Computed values

We ran BEEF-vdW on Ba4O3 [P-43m] and found that its shear modulus (Hill average) is 9.68 GPa, its Young's modulus (Hill average) is 26.33 GPa, its elastic constant C11 is 39.44 GPa, its elastic constant C12 is 27.11 GPa and its elastic constant C44 is 13.10 GPa.

When Mg5InSi [P4/mmm] is calculated with SCAN+rVV10, the formation energy is -0.09 eV/atom.